{"compound": "Ag1 Ca1", "space_group": "Cmcm", "method": "DFT (r2SCAN)", "interband ε2 at 0.5 eV": 37, "interband ε2 at 0.75 eV": 46, "interband ε2 at 1 eV": 24, "interband ε2 at 1.25 eV": 16, "interband ε2 at 1.5 eV": 13, "interband ε2 at 2 eV": 8.6}
{"compound": "Zr5AgBi3", "space_group": "P63/mcm", "method": "DFT (r2SCAN)", "mean net atomic charge of Zr from Bader analysis [e]": 1.09, "mean net atomic charge of Ag from Bader analysis [e]": -1.15, "mean net atomic charge of Bi from Bader analysis [e]": -1.43}
{"compound": "Cl6 Li3 Mn1", "space_group": "P21/c", "method": "r2SCAN+U", "electron effective mass m* [m0]": 20.00}
{"compound": "Zr2RuGa3", "space_group": "P63/mmc", "method": "DFT (r2SCAN)", "remark": "metallic, and in good metals electrons carry most of the heat", "bulk modulus divided by modulus of rigidity": 1.71, "longitudinal wave speed cL [km s⁻¹]": 5.73, "transverse sound velocity [km s⁻¹]": 3.28, "mean sound speed [km s⁻¹]": 3.65, "θD [K]": 425, "minimal lattice thermal conductivity (k_min) [W/(m K)]": 1.0}
{"compound": "Cu2 Mg2 Sr1", "space_group": "C2/m", "method": "DFT (r2SCAN)", "elastic tensor component C44 [GPa]": 29.4, "elastic tensor component C55 [GPa]": 17.6, "elastic tensor component C66 [GPa]": 20.9, "elastic tensor component C15 [GPa]": -5.2, "elastic tensor component C25 [GPa]": -0.3, "elastic tensor component C35 [GPa]": -3.0}
{"compound": "La6 S5 Sn1", "space_group": "C2/m", "method": "r2SCAN+rVV10", "wavelength of the reflectance dip [nm]": 520, "reflectivity at the dip wavelength [%]": 23}
{"compound": "SrZrO3", "space_group": "Cmcm", "method": "DFT (r2SCAN)", "r2SCAN gap without SOC [eV]": 4.10}
{"compound": "Ca2 F5 O2", "space_group": "Cmmm", "method": "DFT (r2SCAN)", "ΔE_hull [meV atom⁻¹]": 118, "cohesive energy (E_coh) [eV atom⁻¹]": 4.31, "theoretical density [g cm⁻³]": 2.47}
{"compound": "K3 O6 Pa1 Sr2", "space_group": "C2/m", "method": "DFT (r2SCAN)", "hole mass along an axis tilted 16° from [10−1] [m0]": 6.4, "mh* along b [m0]": 8.4, "hole mass along an axis tilted 13° from [101] [m0]": 14}
{"compound": "Hf1 La2 O5", "space_group": "Pnma", "method": "hybrid DFT (HSE06)", "calculated E_gap [eV]": 5.29}
{"compound": "Ba1 La2 O5 Sc1", "space_group": "Immm", "method": "DFT (r2SCAN)", "L* value": 42, "CIE 1976 a* coordinate": 7, "colour coordinate b*": 3, "CIELAB chroma C*": 8}
{"compound": "Al1 Ca10 Nb1 O50 Si10 Ti8", "space_group": "P-1", "method": "DFT (r2SCAN)", "formation energy [eV atom⁻¹]": -3.30}
{"compound": "C1 Ge2 V2 Y2", "space_group": "I4/mmm", "method": "DFT (r2SCAN)", "average volume per atom [Å^3/atom]": 17.6}
{"compound": "Rh2 Si2 Sr1", "space_group": "Fddd", "method": "DFT (r2SCAN)", "plasma frequency ωp [eV]": 2.56, "rms Fermi velocity ⟨v_F²⟩^(1/2) [×10⁵ m/s]": 3.87, "ρ·λ [×10⁻¹⁶ Ω m²]": 32.6, "smallest principal plasma frequency [eV]": 1.45, "ωp,max [eV]": 3.51, "resistivity × MFP along the best axis [×10⁻¹⁶ Ω m²]": 18.2}
{"compound": "Ca1 H8 Y2", "space_group": "Immm", "method": "DFT (r2SCAN)", "E(VB) − E(VB−1) [eV]": 1.75}
{"compound": "Ba2 Bi1 Fe1 O5", "space_group": "Cmc21", "method": "r2SCAN+U", "net magnetization [μ_B/atom]": 0.00}